Simulation summary

1. BiAm (space group R-3m), germanium-for-bismuth substitution, 1 in 14: PBEsol a 4.468 Å, lattice parameter c 11.04 Å, mean distance between the dopant and its 6 nearest neighbours 3.027 Å, lattice volume change on a per-atom basis -1.698 %
2. AgBiF4 (space group P4/mmm), (101) surface, 9.8 Å film: HSE06 surface energy γ 0.2 J/m²
3. In3CuLa (space group Fmm2): HSE06 average volume per atom 24 Å³/atom
4. AlGaPAs (space group Pmm2), mercury-for-aluminum substitution, 1 in 8: PBEsol (remark: doubtful) ΔE_sub 1.9 eV
5. In3Ga5P2Sb6 (space group Pmm2), As substituting for P (next to 2 Ga and 2 In), 1 in 4: PBEsol calculated E_gap (HOMO-LUMO) 0.000 eV
6. Ni3RhCa2Sb4 (space group C222), palladium-for-nickel substitution (4-fold site), 1 in 9: PBEsol ΔE_sub -0.8 eV
7. Fe5Al8 (space group I-43m), Ge substituting for Al (11-fold site), 1 in 16: PBEsol+DMFT largest screened d-shell local moment in the paramagnetic phase 1.567 μB, maximum equal-time d-shell moment 2.167 μB
8. FeMnAs(110) surface (space group F-43m), 9.6 Å film: r2SCAN (remark: doubtful) DOS within ~0.2 eV of EF 0.526 states/eV per atom, spin polarization ratio near the Fermi energy 30.75 %, maximum site-projected spin moment 4.035 μB
9. NbAu2 (space group P6/mmm), Ge substituting for Au, 1 in 18: vdW-DF2 DOS within ~0.4 eV of EF 0.613 states/eV per atom
10. AgCu2GaS4 (space group I-42m), As substituting for S, 1 in 16: PBEsol ΔE_sub 1.1 eV
11. In8Mg, (001)-cut slab, about 10 Å thick: HSE06 (remark: doubtful) DOS within ~0.2 eV of EF 0.328 states/eV per atom
12. TmSb (space group Fm-3m): TM DOS within ~0.2 eV of EF 3.426 states/eV per atom, average electron speed at the Fermi level 1.060 10⁵ m/s, spin polarization ratio near the Fermi energy -85.01 %, maximum site-projected spin moment 1.547 μB
13. SrAg3Al2 (space group P6/mmm): SCAN (remark: doubtful: it includes the strain energy of another functional's geometry) E_form -0.3 eV/atom
14. Ag2CuSnSe4 (space group I-42m): r2SCAN+SOC DOS within ~0.4 eV of EF 0.498 states/eV per atom
15. Au4MnY(110) surface (space group P4/mmm), 5.0 Å film: HSE06 calculated energy gap 0.0 eV
16. MnNa2P2O7 (space group P-1), silver-for-sodium substitution (5-fold site), 1 in 8: GW (G0W0 from r2SCAN) calculated maximum bandgap in the neighbourhood of the Fermi energy 5.481 eV, calculated E_gap (HOMO-LUMO) 5.481 eV